Calculated properties

orthorhombic In4AgCa [Cmcm, No. 63] | PBEsol | formation energy: -0.3 eV/atom
trigonal Ta2Ba4O9 [P-3c1, No. 165] | G0W0 with spin-orbit coupling | calculated band gap: 5.7 eV